Computed values

HLE17 run on trigonal Al5 As4 In1 P2 [#156], -1.5% biaxial strain parallel to (0001), zero out-of-plane strain finished: m_h* (harmonic average over directions) = 0.340 m_0, median energy of optical transitions = 5.190 eV